Calculations on NiAuSn2 [P63/mmc] (no spin) with r2SCAN meta-GGA yield a formation energy from the elements of -0.17 eV per atom.
With GGA-PBEsol, we obtain for tetragonal Ta₂CrB₂ [P4/mbm, tetragonal] a constant-volume pressure rise per kelvin at room temperature from DFT-PBEsol of 4.32 MPa/K and an absolute value of the average CLTE at room temperature, calculated with PBEsol of 4.9 ×10⁻⁶ K⁻¹.
Calculations on trigonal ScGa₂AsO₆ [P3̄, trigonal] with r²SCAN+D4 yield a lowest zone-center optical phonon frequency of 80 1/cm, a highest optical phonon frequency for q → 0 including the nonanalytic term of 764 1/cm and a smallest principal static dielectric constant of 7.91.
With r2SCAN meta-GGA, we obtain for Cu2AlRhO4 [P2/m] an electronic part of the relative permittivity at the r²SCAN level of 7.05.
With BEEF-vdW, we obtain for cubic PtCdIn [F4̄3m, cubic] (compare: mixture) a BEEF-vdW formation energy of -0.352 eV per atom, a formation energy uncertainty from the BEEF-vdW ensemble of 0.091 eV per atom, an ensemble spread of the energy of decomposition into competing phases of 29 meV atom⁻¹ and a share of ensemble functionals that energetically favor it over the mixture of competing phases of 30 %.
With r2SCAN meta-GGA, we obtain for monoclinic Rb₂CdSiO₄ [P2₁, monoclinic] a formation energy from the elements of -2.19 eV per atom.
Calculations on Cs₂AgBiBr₆ double perovskite (gap: HSE06) with the Bethe-Salpeter equation (on r²SCAN's bands) yield a BSE binding energy of the lowest singlet exciton of 0.396 eV, an energy offset ΔE of the lowest optically bright exciton from the lowest singlet state of 60 meV, a total oscillator strength per unit volume of the lowest-energy bright exciton of 4.33 per nm³, a f_osc (first bright exciton, optimal polarization) of 4.3 per nm³ and an exciton singlet–triplet splitting of 113.5 meV.
With HSE06 hybrid DFT, we obtain for hexagonal TlAs₄O₆Br [P6/mmm, hexagonal] a theoretical direct gap Eg^dir of 4.55 eV.
Calculations on tetragonal BaMgNi₄P₄ [P4/mmm, tetragonal] with r2SCAN meta-GGA yield an atomic volume of 15.7 A^3/atom.
Calculations on hexagonal LaC₆ [P6₃/mmc, hexagonal] with r2SCAN meta-GGA yield a mass per unit volume of 4.50 g/cc, an E_hull (compound itself excluded from the hull) of 13 meV atom⁻¹, a cohesive energy per atom of 7.23 eV per atom and a Fermi-level density of states of 0.21 per eV per atom.
With r2SCAN meta-GGA, we obtain for orthorhombic Cs₂PdAs₂ [Cmcm, orthorhombic] an electronic part of the relative permittivity (εel) of 7.00.
Calculations on cubic Y₃In [Pm3̄m, cubic] with r2SCAN meta-GGA yield an atomic volume of 29.0 A^3/atom.
With r²SCAN+rVV10, we obtain for InSn2Cl5 [Aea2] an atomic volume of 30.1 A^3/atom.
Calculations on triclinic NaTbSi₂O₆ [P1̄, triclinic] with r2SCAN meta-GGA yield a formation energy from the elements of -3.16 eV per atom.
With Boltzmann equation in PET-MAD, on a structure that the potential relaxed and DFT didn't, we obtain for KLaSe2 [R-3m] (temperature: 300) a κC/(κP + κC) at room temperature (phonon BTE, ML potential) of 2 %, a four-phonon scattering fraction for heat-carrying phonons at room temperature (BTE, MLIP) of 15 % and a phonon MFP at 50% of cumulative κL at room temperature from the Boltzmann transport equation with an MLIP of 20.1 nm.
Calculations on orthorhombic KCdSb [Pnma, orthorhombic] with HSE06+D3 yield a net magnetic moment μ of 0.00 μB per atom.